r2SCAN meta-GGA predicts that orthorhombic Ba2BeAs2 (Ibam, no. 72) has an E_f of -1.10 eV per atom.
DFT (PBE) predicts that orthorhombic MnFeCo2P2 (Pmn21, no. 31) has an E_f of -0.59 eV per atom.
DFT (PBE) gives Zr6CoSb2 (P-62m) a total magnetic moment per atom of 0.00 μB per atom.
DFT (PBE) gives Sc2TiPt5 (I4/mmm) an E_f of -0.96 eV per atom.
HSE06 hybrid DFT predicts that trigonal NaGaH4 (P3121, no. 152) has a theoretical min. direct gap of 6.24 eV.
PET-MAD, harmonic (on a structure that the potential relaxed and DFT didn't) gives hexagonal Mg3SbAs (P63/mmc, no. 194) a lowest zone-center optical phonon frequency (MLIP, imaginary shown as negative) of -38 1/cm, an ω_max(Γ) (MLIP, no LO-TO splitting) of 353 1/cm, a minimum phonon frequency over cell-doubling q-points with a machine-learned interatomic potential (negative values denote imaginary frequencies) of -56 1/cm, a frequency of the most unstable phonon mode with a machine-learned interatomic potential (negative, or 0 if all modes are stable) of -59 1/cm and a maximum phonon frequency (machine-learning potential) of 353 1/cm.
r²SCAN+U+rVV10 predicts that orthorhombic Mn(OH)3 (P212121, no. 19) has a maximum on-site magnetic moment of 3.38 μ_B, a Js of 0.88 T and an energy by which FM order is favored over the best competing order of 4 meV per magnetic atom.
HSE06 hybrid DFT gives orthorhombic KNaP3 (Fmmm, no. 69) a theoretical energy gap of 0.94 eV.
r²SCAN+rVV10 predicts that trigonal RbAu3S2 (P-3m1, no. 164) has a total magnetic moment per atom of 0.00 μB per atom.
HSE06 hybrid DFT gives tetragonal Li2SrGeO4 (I-42m, no. 121) a theoretical min. direct gap of 6.14 eV, a calculated density of 4.21 g/cm³ and a decomposition energy (negative if stable) of 8 meV atom⁻¹.
r²SCAN+U gives triclinic BeNi2F9 (P1, no. 1) (remark: the magnetic order is undecided) a total magnetic moment per atom of 0.25 μB per atom.
DFT (PBE) predicts that orthorhombic Zr2V2MoSn (Cmcm, no. 63) has an E_f of -0.19 eV per atom.
r2SCAN meta-GGA gives Li2Fe3Ni9SiP6 (P-6) a total magnetic moment per atom of 0.30 μB per atom.
Experimentally, CuFeSe2 (eskebornite, Pm-3m) has a density of 5.44 g/cm³ (calculated from X-ray cell). r²SCAN+rVV10 gives CuFeSe2 (P-42m) a calculated density of 5.53 g/cm³, a decomposition energy (negative if stable) of -55 meV atom⁻¹ and a crystal binding energy relative to isolated atoms of 3.98 eV per atom.
HSE06 hybrid DFT gives orthorhombic VO2 (Pbca, no. 61) a maximum on-site magnetic moment of 0.77 μ_B, a Js of 0.38 T and an energy by which FM order is favored over the best competing order of 10 meV per magnetic atom.
r2SCAN meta-GGA predicts that KIr4Zn2P2 (P4/mmm) has an E_f of -0.46 eV per atom.